Calculated properties

MgTiIn2 [P4/mmm] | GGA-PBEsol | shear modulus: 51 GPa | Young's modulus: 126 GPa
Nb2C [P-3m1, no. 164] | a learned potential, quasi-harmonic to first order, on a structure that the potential relaxed and DFT didn't | thermal expansion along c at 300 K by a learned potential: 3.9 10⁻⁶/K [experimental value: Nb2C (phase not stated): linear thermal expansion coefficient = 8.7 10⁻⁶/K (along c)]
MnPt7 [Fm-3m] | r2SCAN+DMFT at 600 K with a fixed double counting, paramagnetic, with an assumed rate for phonons (remark: with mostly assumed scattering) | paramagnet's resistivity at 600 K by DMFT: 15 μΩ cm
Ni3InGe2 [P6/mmm, no. 191] | r2SCAN meta-GGA | mean ε2 of the transitions between bands from 800 to 2500 nm: 35.4 | mean absorption of a small sphere in water from 700 to 1350 nm: 4.5 μm² per μm³ | mean absorption of a small sphere in water from 400 to 700 nm: 21.6 μm² per μm³
inverse perovskite Ti3InN | r2SCAN meta-GGA | chroma C*: 3 | lightness L*: 77 | redness a*: -2 | yellowness b*: -3 | least plasma energy over polarisations: 0.95 eV | ratio of the second-greatest to the greatest of the three principal plasma energies: 0.97
Y2OS2 [P21/c, no. 14] | an optimally tuned hybrid (PBE-based, with a spin-orbit correction) | computed excess of the least direct gap over the band gap, by the optimally tuned hybrid: 0.10 eV
Dy3CuSiS7 [P63, no. 173] | at 0 K, r2SCAN | largest clamped Pockels coefficient r: 1.39 pm/V | clamped n³r over the permittivity along the field in the best direction: 1.46 pm/V | largest clamped n³r: 24.0 pm/V
Mg4Se3S [R3m, no. 160] | HSE06 hybrid DFT | formation energy: -1.44 eV/atom